When an interstitial C defect in the near-interface region of a SiO2/4H-SiC(11-20) stack (amorphous SiO2 side of interface 1, depth 2.2 Å, bound to 1 O and 1 Si in the +2 charge state, 1 O and 2 Si in the -2 state) is calculated with HISS (remark: one site in one model; includes a wider rearrangement of the stack; the same calculation in HSE06 missed its lab check), the Hubbard U of the defect level, U_eff, with q = 0 as the middle charge state is 3.35 eV.
We ran HSE06 on missing O atom near the interface of amorphous ZrO2 with amorphous Al2O3 (4.1 Å deep in the a-ZrO2 layer measured from interface 2, bonded to 3 Zr) (remark: one site in one model; not converged with the cell's size; a lower structure may be missing; this method missed its lab check) and found that its Hubbard U of the defect level, U_eff, with q = +1 as the middle charge state is -0.05 eV.